| compound | system | method | theoretical E$_{gap}$ [eV] |
|---|---|---|---|
| thortveitite-type indium disilicate | at 6 GPa | HSE06@PBE | 4.87 |